DFT results

| compound | symmetry | case | functional | remark | result |
|---|---|---|---|---|---|
| cubic boron monoarsenide | - | As-H pair (As_{B}–H_{i}), charge +1, C3v symmetry | HSE06 at r2SCAN's lattice | the cell may be too small | H-As bond distance at the defect in the 64-site cell with one k-point 1.539 Å |
| MnP-type NiSi with P substituted on Ni sites at the (111) twin boundary | - | one solute atom per 1.14 nm² | DFT (r2SCAN) | not checked against measurements; the cut leaves faces that lie above the crystal's plain ones | ΔW_sep per solute atom (Rice-Wang), solute at the most stable site of either fracture surface, negative for embrittlement -2.55 eV; work of separation with solute minus that without, per area (solute at the most stable site of either fracture surface) -0.36 J m-2; segregation energy at the free surface for the solute in its preferred site on either fracture surface, zero at a substitutional site in bulk NiSi (negative = segregates) -4.02 eV |
| 4H-carborundum | P63mc, #186 | W substitutional on Si (W_{Si}), 4H polytype, quasi-cubic (k) Si site, charge +1, 1 unpaired electron | r2SCAN + T-matrix | not checked against measurements; the defect's scattering is probably a little low; a charged defect's resonance can depend on the cell's size; leaves out scattering by the defect's spin or reorientation; rough, as its electronic state depends on the k-points | lowest phonon resonance frequency (sharp or broad resonance) in the scattering phase shifts 3.1 THz |
| second transition state of water-phase Si-N scission in the silicon nitride model Si(NH2)2(OH)-NHSiH3 by F⁻ | - | 1 further explicit water, etchant at 1 mol/L, associative path; at this point: H transfer | ωB97M-V/SMD//B3LYP-D4 | - | Si(central)–N(leaving) Wiberg index 0.43; partial charge on the central Si from IAO population analysis 1.79 e; intrinsic atomic orbital (IAO) charge of the departing nitrogen -1.04 e |
| a 2-atom Mn cluster on bare ZrN(100) | - | lowest form found, unreacted with the surface | r2SCAN+rVV10 | this method missed its lab check | Eb/n relative to isolated adatoms (positive = attractive) 0.28 eV; energy required to detach a single atom from the cluster onto the bare surface as an isolated adatom 0.55 eV; E_bind per atom, free-atom reference (positive = stable) 2.40 eV |
| cubic yttrium(III) oxide | - | Mn in an interstitial position (Mn_{i}), in the growth that favours it most, with chemical potentials relative to the elements of 0 eV for Mn | r2SCAN with HSE06 band edges | a lower state may be missing; not converged with the cell's size; the defect may not keep this charge in a larger cell; not checked against measurements | energy of formation for net charge -3 with the electron chemical potential at the VBM 20.93 eV |
| amorphous InGaZnO4 of low density (5.24 g/cm³) | - | In atom (neighbours O at 2.05, 2.12, 2.23 and 2.26 Å; nearest metal Ga at 3.11 Å; 2.0 Å from the defect) with the most spin in its sphere at an O vacancy with one H 3.9 Å away (charge 0; as H on metal; the missing O was bonded to 1 In, 2 Ga and 1 Zn; the metals nearest to the vacant site are In at 2.0 Å, Zn at 2.3 Å, Zn at 2.4 Å, In at 2.6 Å and Zn at 3.5 Å) | DFT (r2SCAN) | not checked against measurements; a learned potential made the glass; it may ionize in a larger cell; this method's Ga and In couplings were 30 to 70% too small in two measured radicals; the isotropic part lacks core polarization; this form is never the stable one in HSE06 | isotropic hyperfine constant A_iso of ¹¹⁵In 3222 MHz; ¹¹⁵In hyperfine interaction along the principal axis of weakest coupling 3161 MHz; middle eigenvalue of the In-115 hyperfine matrix (ordered by magnitude) 3166 MHz; principal hyperfine parameter Aii of ¹¹⁵In (largest in magnitude) 3338 MHz |
| rutile TiO2 | P42/mnm | Tc on Ti's site, net spin 2 μB at charge +1 and 3 μB at charge 0 | DFT (r2SCAN) | depends on the cell's size; such values missed their lab check | lattice relaxation energy in charge state +1, starting from the relaxed structure of charge state 0 0.69 eV; dimensionless Huang–Rhys coupling constant S for the defect relaxing in charge state +1 from its charge 0 geometry 17; ħω_eff, charge state q = +1, along the +1/0 configuration coordinate 31 meV; lattice relaxation energy in charge state 0, starting from the relaxed structure of charge state +1 0.74 eV; dimensionless Huang–Rhys coupling constant S for the defect relaxing in charge state 0 from its charge +1 geometry 18; ħω_eff, charge state q = 0, along the +1/0 configuration coordinate 31 meV |
| vanadium aluminium carbide | P63/mmc, #194 | O hopping between interstitial positions, in the slowest direction, along [001] | r2SCAN + harmonic transition-state theory | not checked against measurements; one saddle of the network is mostly a move of host atoms, with an assumed prefactor | log10 of the diffusion coefficient in m²/s at 100 °C -81.1; log10 of the diffusion coefficient in m²/s at 400 °C -47.3; log10 of the diffusion coefficient in m²/s at 800 °C -31.6; Arrhenius activation energy Ea of diffusion at 400 °C 5.62 eV; log10 D0 (D0 in m²/s, T = 400 °C) -5.2 |
| TaN | Fm-3m | free-standing 0.47 nm thick (110) film, 3 atomic layers, 300 K, current along [001] | RPBE on rescaled r2SCAN geometries | not checked against measurements; functionals differ widely on its moments | ballistic conductance per unit width G/W 5.99 G₀/nm; Sharvin conductance per unit area 0.987 ×10¹⁵ S/m²; per-area ballistic conductance ratio (G/A)/(G/A)_bulk 0.679; conductivity relative to bulk at the same constant relaxation time 0.406 |
| clean InAs(001) with the β2(2×4) reconstruction | - | reaction Zn(C2H5)2(g) → ZnC2H5* + C2H5* (dissociative adsorption) at the two atoms of one dimer (bare As and bare As), the dimer is a top one, 2.96 nm² cell | RPBE//r2SCAN+rVV10 | r2SCAN+rVV10 missed its lab check on barriers; a lower path may exist | surface reaction barrier from the adsorbed reactant, E_act 1.56 eV; energy of the transition state above the separated reactants 1.90 eV; reverse barrier 2.13 eV; overall energy barrier (largest rise from any state to a later one) 1.90 eV |
| isolated Au adatom on strained Al(111) (in-plane εxx = εyy = −3%) | - | - | transition-state theory on RPBE with r2SCAN+rVV10's prefactor | not checked against measurements; only a scale, as the barrier is under 3 kT | surface-diffusion hop rate per path, lowest-barrier direction, 250 °C 1e+11 s⁻¹; surface-diffusion hop rate per path, lowest-barrier direction, 400 °C 1.8e+11 s⁻¹ |